We ran PBE0-D3(BJ) on the gas-phase reaction Ga(dmap) + H2O → Ga(OH) + Hdmap (dmap: 1-dimethylamino-2-propoxo) (remark: not checked against measurements) and found that its ΔrH(298 K) is 31.5 kJ/mol and its molar reaction entropy Δ_rS_m at 298 K and 1 bar is 22 J/(mol K).
When an In atom (bonded to 6 O; 3.02 Å from the defect) at interstitial H (charge -1; as H on metal; nearest metals Ga at 1.6 Å, Zn at 2.0 Å, Ga at 2.8 Å, In at 3.0 Å and Ga at 3.3 Å) in amorphous InGaZnO4 is calculated with r2SCAN (remark: not checked against measurements; a learned potential made the glass; usually not the lowest form at this charge; includes a lasting rearrangement of the glass; without the cell's charged background, about 0.2 eV higher per unit of positive charge; with the core hole its sign may differ), the initial-state ΔBE(In 1s) vs. the In mean in the defect-free film is 0.05 eV and the initial-state indium 1s core-electron binding energy minus that of the same atom without the defect is 0.19 eV.
When a Zn atom (with a share of the trapped electrons; neighbours O at 2.04, 2.11, 2.29 and 2.44 Å; nearest metal Ga at 2.44 Å; 5.19 Å from the defect) at an O vacancy holding one H (charge -1; as H on metal; the missing O was bonded to 2 Ga and 1 Zn; nearest metals Ga at 1.8 Å, Zn at 1.9 Å, Ga at 2.7 Å, Ga at 3.1 Å and Ga at 3.4 Å) in a-In–Ga–Zn–O with cation ratio In:Ga:Zn = 1:1:4 is calculated with r2SCAN (remark: such values missed their lab check; a learned potential made the glass; it may ionize in a larger cell; metals trap two of the electrons, and in HSE06 such forms are almost never as stable as charge +1; the sign means little, as η is near 1), the ⁶⁷Zn C_Q is -16.4 MHz and the quadrupolar asymmetry parameter ηQ is 0.92.
We ran r²SCAN+rVV10 on acetic acid adsorbed on amorphous SiO2 with 4.1 OH per nm² (undissociated, 0.69 molecules/nm²) (remark: one small patch, and a learned potential made the glass; the surface is metastable, as it has a lower form) and found that its shortest H···O hydrogen-bond distance (surface O-H donor) is 1.74 angstrom, its largest C-O bond length change, adsorbed minus free molecule is -0.032 angstrom, its largest O-H bond length change, adsorbed minus free molecule is 0.018 angstrom and its largest-magnitude change in C-C bond length on adsorption (signed) is -0.008 angstrom.
We ran ωB97M-V//PBE0-D3(BJ) on the gas-phase reaction ZnHEt → ZnH2 + C2H4 (remark: not checked against measurements) and found that its ΔrH(298 K) is 101.4 kJ/mol, its Gibbs free energy of reaction at 298 K and 1 bar is 65 kJ/mol, its Gibbs free energy of reaction at 500 K and 1 bar is 40 kJ/mol and its Gibbs free energy of reaction at 700 K and 1 bar is 16 kJ/mol.
We ran transition-state theory on optB88-vdW//r²SCAN+rVV10 on pentakis(dimethylamido)tantalum adsorbed on a full inhibitor layer of (dimethylamino)trimethylsilane (bound by SiMe3(NMe2) → SiC5H14N* + ½ H2; 1.9 per nm²) on clean (0001) facet of Ru (lateral cell area 1.57 nm², under 10 Pa of gas) (remark: not checked against measurements; with estimated vibrations) and found that its log10 θeq of the intact molecule at 250 °C, neglecting reactions is -8.8.
When the tetragonal polymorph of Hf0.5Zr0.5O2 (P42/nmc) with germanium replacing 6.25% of the host cations (epitaxial constraint: polar phase (001), biaxial strain -2%, orientation of lowest energy for this phase, 1 SQS, Hf15Zr15Ge2O64) is calculated with LDA (remark: not checked against measurements), the tr(ε∞)/3 is 5.35.
We ran PBE0-D3(BJ)//ωB97X-D3(BJ) on dissociative electron attachment to gas-phase WCl2Br yielding WClBr⁻ + Cl (remark: not checked against measurements; a ground state's spin is unsure) and found that its thermodynamic threshold (T = 0 K) is 2.49 eV.
We ran a mean-field microkinetic model on optB88-vdW//rev-vdW-DF2 (worse than guessing on published processes) on thermal ALD of RhSi on Si-terminated MnP-type RhSi(011) (axes b < a < c) from [RhCl(CO)2]2, then SiH2I2 (doses: 10 Pa for 2 s then 100 Pa for 10 s, with 5 s purges) (remark: this model missed its lab check; growth from the precursor alone may be false; the model has no sink for the precursor's carbon, so any that stays limits growth; saturation is unsure, as dense layers rebuild the surface; no growth of RhSi; that may be false, as this functional puts deposition too far uphill; not yet steady) and found that its net Rh growth per cycle at 100 °C is 0.015 atoms/nm² and its net Si growth per cycle at 100 °C is 0.00 atoms/nm².
When a Si atom (in Cl5Si2; bonded to 3 Cl and Si) of reacted Si2Cl6 (split into Cl5Si2 (on Co) and Cl (on Co and Si)) on pristine CoSi2(111) terminated by a complete Si–Co–Si triple layer (coverage = 0.91/nm2) is calculated with PBEsol ΔSCF on r²SCAN+rVV10 geometries (remark: not checked against measurements; other products may be lower), the ΔBE(Si 2p3/2) vs. Si bonded to 3 Cl and Si in Si2Cl6(g) after adding Φ of the adsorbate-free surface is -2.24 eV.
We ran PBEsol on Mo_2/Si(100)-p(2×2), clean, asymmetric dimers (lowest-energy isomer identified, without surface reaction) (remark: the same calculation in r2SCAN+rVV10 missed its lab check; may include a change of the surface itself; rests on an intact structure that is metastable against reacting with the surface) and found that its cluster binding energy per atom vs. separated adatoms on the surface (positive = bound) is -0.10 eV, its binding energy of one atom to the rest of the adsorbed cluster, relative to an isolated adatom (positive if bound) is -0.20 eV, its E_f/atom, referenced to the bulk metal is 1.60 eV and its mean adsorption energy per atom relative to free atoms (positive = exothermic) is 5.52 eV.
We ran ωB97M(2)//PBE0-D3(BJ) on the gas-phase reaction Hf(OMe)4(OH2) → Hf(OMe)4 + H2O (remark: not checked against measurements) and found that its bond dissociation enthalpy at 298 K is 44.6 kJ/mol.
We ran rev-vdW-DF2 on the reaction H2O* + Cl* → HCl* + OH* on Mo(321) (remark: not checked against measurements) and found that its reaction energy at infinite separation of the adsorbed species is 1.06 eV.
When Ga2Cd2Sr [I4/mmm, tetragonal] (r2SCAN-relaxed structure) is calculated with HSE06 + Boltzmann transport with a constant mean free path (remark: the same calculation in r2SCAN missed its lab check), the Hall carrier concentration nH at 295 K (from the magnitude of the mean RH) is 3.35 ×10²² cm⁻³ and the Hall mobility at 295 K divided by the mean free path in nm is 1.26 cm²/Vs.
When the gas-phase ion-pair formation e⁻ + MoCl5(SMe2) → MoCl4(SMe2)⁺ + Cl⁻ + e⁻ is calculated with B2GP-PLYP-D3(BJ)//ωB97X-D3(BJ) (remark: not checked against measurements), the thermodynamic threshold (T = 0 K) is 6.39 eV.
When a full inhibitor layer of 1,3-dimethylimidazol-2-ylidene (bound by IMe → C5H7N2* + ½ H2) on bare TiN(100) slab (grafting density 3.4 molecules/nm², 1.78 nm² simulation cell) is calculated with rev-vdW-DF2//r²SCAN+rVV10 (remark: r2SCAN+rVV10 missed its lab check on layers' densities and losses), the average energy change of the reaction per molecule is -1.30 eV and the reaction energy of re-inserting the least stable molecule into the layer is -1.16 eV.
When the mean line of the regular Hf atoms inside the amorphous HfO2 in a stack of a-HfO2/1L-WS2 heterostructure is calculated with PBEsol on HSE06+D3(BJ) geometries (remark: one small model of the interface; the frozen core made Hf's shifts 21% too large in test molecules), the standard deviation of the initial-state Hf 4f core-level shift across atoms is 0.25 eV.
When a Li-on-Zr substitution in m-ZrO2 (lowest-energy configuration for each charge state) is calculated with HSE06 (remark: not checked against measurements), the ΔEf (q = -3, EF = E_VBM) at a hydrostatic volume change ΔV/V0 = -1.5% is 103 meV, the ΔEf (q = -3, EF = E_VBM) at a hydrostatic volume change ΔV/V0 = +1.5% is -68 meV, the E_form(ε_biax = -2%) − E_form(ε_biax = 0), (001) plane, q = -3, EF = EV is 426 meV, the E_form(ε_biax = +2%) − E_form(ε_biax = 0), (001) plane, q = -3, EF = EV is -341 meV, the ΔEf (q = -3, EF = E_VBM) at -1% strain under uniaxial stress along [100] is 133 meV and the ΔEf (q = -3, EF = E_VBM) at +1% strain under uniaxial stress along [100] is -133 meV.
We ran r²SCAN+rVV10 on tetragonal (P42/nmc) Hf0.5Zr0.5O2 with Si on 3.12% of the cation sites and uncompensated vacancies on 3.12% of the O sites (stress-free, one quasi-random Zr16Hf15SiO62 cell) (remark: this method missed its lab check) and found that its direction-averaged clamped-strain static permittivity is 45.7, its lowest eigenvalue of the clamped static dielectric tensor is 20.9, its intermediate principal clamped static permittivity ε^S is 54.6 and its largest eigenvalue of the static dielectric tensor at fixed strain is 61.7.
We ran PBE0-D3(BJ)//ωB97X-D3(BJ) on gaseous Hf(NCO)2 (name: bis(isocyanato)hafnium) (remark: not checked against measurements) and found that its ionization energy without geometry relaxation is 7.56 eV, its adiabatic IE is 6.94 eV, its E(neutral) − E(anion) with both at the neutral equilibrium geometry is 1.13 eV, its adiabatic electron affinity Eea is 1.25 eV and its VDE (anion) is 1.57 eV.
We ran scalar-relativistic r²SCAN on an isolated neutral N–Fe atom pair (lowest-lying electronic state obtained) and found that its energy separation of the two lowest-lying electronic configurations found at an internuclear distance of 1.3 Å is 0.01 eV and its energy separation of the two lowest-lying electronic configurations found at an internuclear distance of 1.4 Å is 0.01 eV.
When In on Zn's site next to Mg on Zn's site in wurtzite ZnO [P63mc] (charge +1, atom: In with 4 O at 2.06 to 2.07 Å, part of the defect) is calculated with r2SCAN, the net Bader charge on In in the ground state is 1.80 e.
We ran r²SCAN ΔSCF on r²SCAN+rVV10 geometries on a surface Hf atom (bonded to 6 O, and to Cl of the adsorbate; 1.6 Å below the adsorbate-free surface's top heavy atom; one of 2 alike) beside the adsorbed product of the step O-H* + TiCl4 → O-TiCl3* + HCl on monoclinic HfO2(-111) hydroxylated to 2.3 bridged and 2.3 terminal OH groups/nm² (coverage = 0.76/nm2) (remark: its lab check passed, but had no case like this; the product may have lower forms; less sure for a transition metal in a compound) and found that its Hf 4f7/2 CLS relative to the substrate component is 0.23 eV, its initial-state contribution to the Hf 4f7/2 core-level shift relative to the substrate peak is 0.16 eV and its final-state component of the Hf 4f7/2 CLS (referenced to the substrate line) is 0.07 eV.
When gaseous BH2(NEt2) (name: (diethylamino)borane) is calculated with binary-encounter-Bethe (BEB) theory on Hartree-Fock orbitals with an ωB97M-V threshold (remark: not checked against measurements), the σ_ion (total, electron impact, 10 eV) is 0.0874 Å², the σ_ion (total, electron impact, 12 eV) is 0.364 Å², the σ_ion (total, electron impact, 15 eV) is 1.40 Å², the σ_ion (total, electron impact, 20 eV) is 4.62 Å², the σ_ion (total, electron impact, 30 eV) is 9.69 Å² and the σ_ion (total, electron impact, 50 eV) is 14.0 Å².
We ran PBEsol on C54 TiSi2 [Fddd, orthorhombic] (r²SCAN geometry, a < b < c setting) and found that its ballistic conductance per unit area across the (001) plane is 0.535 ×10¹⁵ S/m², its ballistic conductance per unit area across the (100) plane is 0.671 ×10¹⁵ S/m², its ballistic conductance per unit area across the (010) plane is 0.592 ×10¹⁵ S/m², its ballistic conductance per unit area across the (110) plane is 0.655 ×10¹⁵ S/m², its ballistic conductance per unit area across the (101) plane is 0.644 ×10¹⁵ S/m² and its ballistic conductance per unit area across the (011) plane is 0.611 ×10¹⁵ S/m².
When non-centrosymmetric orthorhombic ZrO2 (Pca2_1) with a cation-site Y fraction of 12.5%, a compensating O-site vacancy fraction of 3.12% and dopant clustering on adjacent sites (variable-cell relaxation to zero stress, Zr28Y4O62 supercell) is calculated with r²SCAN+rVV10 (remark: the polar phase is strongly distorted), the average Bader charge per Y atom is 2.24 e, the average Bader charge per Zr atom is 2.69 e and the average Bader charge per O atom is -1.36 e.
When the gas-phase electron-impact dissociative ionization AlI2 + e⁻ → I⁺ + AlI + 2e⁻ is calculated with r²SCAN-D4//ωB97X-D3(BJ) (remark: not checked against measurements), the thermodynamic threshold (T = 0 K) is 12.37 eV.
When the gas-phase oxidative addition Ir(acac)(CO) + N2H4 → Ir(acac)(NH2)2(CO) (acac: acetylacetonate) is calculated with transition-state theory with Eckart tunneling on PW6B95-D3(BJ)//ωB97X-D3(BJ) (remark: the same calculation in ωB97M-V missed its lab check on rates; spin-contaminated; may be far slower at low pressure), the base-10 logarithm of the limiting high-pressure rate constant k∞ in cm³ molecule⁻¹ s⁻¹ at 100 °C is -15.3, the base-10 logarithm of the limiting high-pressure rate constant k∞ in cm³ molecule⁻¹ s⁻¹ at 200 °C is -15.1, the base-10 logarithm of the limiting high-pressure rate constant k∞ in cm³ molecule⁻¹ s⁻¹ at 300 °C is -14.9 and the base-10 logarithm of the limiting high-pressure rate constant k∞ in cm³ molecule⁻¹ s⁻¹ at 400 °C is -14.7.
When single Sc atom on freestanding pristine monolayer 1T-TiS2 is calculated with HSE06+rVV10 on r²SCAN+rVV10 geometries (remark: the same calculation in r2SCAN+rVV10 missed its lab check), the Eb at the lowest-energy site, relative to the free atom (positive = bound) is 5.47 eV and the ETS − E_free atom for penetration through the sheet is -3.02 eV.
When the gas-phase dissociative ionization e⁻ + AlMe2I → AlMe2 + I⁺ + 2 e⁻ is calculated with ωB97M-V//ωB97X-D3(BJ) (remark: not checked against measurements), the thermodynamic threshold (T = 0 K) is 14.10 eV.
When the reaction GeH4(g) + Cl* → GeH3* + HCl(g) (exchange with a surface group; the two bonds swap partners) at a surface Ge atom on Cl-covered Ge(110) (1.36 nm² simulation cell) is calculated with RPBE//r²SCAN+rVV10 (remark: not checked against measurements; a state may be no true minimum; includes a rearrangement after desorption; includes the strain of a crowded layer), the desorption energy of the gas-phase product is -2.91 eV.
We ran r2SCAN on ZrNiSi [Pnma] (r2SCAN structure, axes b < a < c) and found that its mean Fermi velocity vF is 2.68 ×10⁵ m/s.